Simulation summary

Ca5Sb2Te3Cl10 (R-3m, no. 166) by r²SCAN with spin-orbit coupling -> VBM spin splitting (r2SCAN) 0.000 meV, r2SCAN-calculated Rashba SOC parameter α of the VB edge 0.00 eV Å, spin splitting at the bottom of the conduction band with the r2SCAN meta-GGA 0.000 meV, r²SCAN conduction-band-edge Rashba constant 0.00 eV Å, valley splitting at the valence band maximum (r2SCAN) 0.000 meV
Cs2PtI4Cl2 (I4/mmm, no. 139) by r²SCAN with spin-orbit coupling -> VBM spin splitting (r2SCAN) 0.000 meV, r2SCAN-calculated Rashba SOC parameter α of the VB edge 0.00 eV Å, spin splitting at the bottom of the conduction band with the r2SCAN meta-GGA 0.000 meV, r²SCAN conduction-band-edge Rashba constant 0.00 eV Å, valley splitting at the valence band maximum (r2SCAN) 0.000 meV